{"compound": "densified vitreous SiO₂", "system": "reaction Si-O + NH3 → Si-NH2 + H-O of one molecule with one Si-O bond, post-reaction structure for a 1.62 Å scissile bond chosen as representative, where the attacked silicon had 4 O ligands and the leaving oxygen bound 2 Si at 137° to the bond", "method": "r2SCAN+rVV10", "remark": "the glass is a bond-switching model; other bonds change too; the attacked bond doesn't fully break", "distance from the attacked Si to the leaving O [Å]": 1.96, "distance from the attacked Si to the molecule's N [Å]": 1.82, "distance from the molecule's N to the transferred H [Å]": 3.13, "distance from the leaving O to the transferred H [Å]": 0.97}
{"compound": "amorphous La2Si2O7", "system": "reaction Si-O + NH3 → Si-NH2 + H-O of one molecule with one Si-O bond, at one 1.62 Å bond picked for a low transition state, with the attacked Si bonded to 4 O, and the leaving O to 1 Si and 2 La at angles of 85° and 125° to the bond, in the product", "method": "r2SCAN+rVV10", "remark": "a learned potential made the glass; other bonds change too", "distance from the attacked Si to the leaving O [Å]": 3.12, "distance from the attacked Si to the molecule's N [Å]": 1.72, "distance from the molecule's N to the transferred H [Å]": 3.15, "distance from the leaving O to the transferred H [Å]": 0.97}